La4Bi3N2 (space group No. 12)
functional: r2SCAN+rVV10
plasma frequency: 2.02 eV
rms Fermi velocity: 3.12 ×10⁵ m/s
resistivity times mean free path: 45.0 ×10⁻¹⁶ Ω m²
lowest plasma frequency: 0.96 eV
highest plasma frequency: 2.95 eV
resistivity times mean free path along best axis: 25.3 ×10⁻¹⁶ Ω m²

K3TlCl4 (space group No. 139)
functional: r2SCAN+rVV10
hole mass (in the ab plane): 0.39 m_e
hole mass (along c): 32 m_e

Cu2AuAsSe4 (space group No. 121)
functional: r2SCAN
interband ε2 (3 eV): 7.8
interband ε2 (5 eV): 4.6

Ni5Sb2 (space group No. 12)
functional: r2SCAN
permittivity at 633 nm (ε1): -3.9
permittivity at 633 nm (ε2): 12

PdAuZnGa (space group No. 216)
functional: r2SCAN
electrons per atom (filled shells, Pd 4d): 9.5
band centre from the Fermi level (filled shells, Pd 4d): -3.34 eV
electrons per atom (filled shells, Au 5d): 9.6
band centre from the Fermi level (filled shells, Au 5d): -5.53 eV
electrons per atom (filled shells, Zn 3d): 10
band centre from the Fermi level (filled shells, Zn 3d): -7.92 eV

NpTe2I2 (space group No. 12)
functional: r2SCAN+rVV10
formation energy: -0.91 eV/atom

Sb3SeBr4Cl3 (space group P3m1)
functional: r2SCAN+rVV10
electron density of states mass: 0.78 m_e
effective density of conduction states at 300 K: 1.7e+19 per cm³
distance to the next conduction band: 0.41 eV
hole mass: 3.3 m_e
hole density of states mass: 8.6 m_e
effective density of valence states at 300 K: 6.3e+20 per cm³

Sc2TaRu3 (space group No. 65)
functional: r2SCAN
mean interband ε2 from 800 to 2500 nm: 14

Ca3In2P4 (space group No. 15)
functional: r2SCAN
field gradient Vzz (In): 1.57 ×10²¹ V/m²
field gradient's asymmetry (In): 0.30
quadrupole coupling size (In): 29.3 MHz
highest NQR line (In): 4.84 MHz

ZrTeSeS (space group P21/m)
functional: r2SCAN+rVV10
absorption of a small sphere in water (400 to 700 nm): 8.8 μm²/μm³
absorption of a small sphere in water (700 to 1350 nm): 1.7 μm²/μm³

Hf3MnCo2 (space group No. 123)
functional: r2SCAN
reflectance (450 nm): 51 %
reflectance (550 nm): 48 %
reflectance (633 nm): 46 %
reflectance (650 nm): 46 %

C18H18SiSn (space group No. 2)
functional: r2SCAN+rVV10
mean Bader charge (Sn): 1.27 e
mean Bader charge (Si): 1.97 e
mean Bader charge (C): -0.11 e
mean Bader charge (H): -0.07 e

La4IrTeSe2 (space group No. 10)
functional: r2SCAN+rVV10
colour CIELAB (L*): 59
colour CIELAB (a*): -4
colour CIELAB (b*): -9
colour CIELAB (C*): 10

LuCrO2 (space group No. 13)
functional: r2SCAN+U shifted to the HSE06 gap
theoretical onset above band gap: 0.72 eV
onset of direct absorption at 10 per μm: 1.18 eV
direct absorption at 589 nm: 39 per μm
efficiency of an ideal solar cell 0.5 μm thick by direct absorption: 6.9 %

Au5Sb (space group No. 12)
functional: r2SCAN
electrons per atom (filled shells, Au 5d): 9.7
band centre from the Fermi level (filled shells, Au 5d): -4.39 eV
electrons per atom (filled shells, Sb 5s): 1.9
band centre from the Fermi level (filled shells, Sb 5s): -9.29 eV
electrons per atom (filled shells, Sb 5p): 3.4
band centre from the Fermi level (filled shells, Sb 5p): -4.29 eV

K2MgPd2O6 (space group No. 12)
functional: r2SCAN
nearest neighbours (Pd–O): 2.02 Å
nearest neighbours (Mg–O): 2.08 Å
nearest neighbours (K–O): 2.67 Å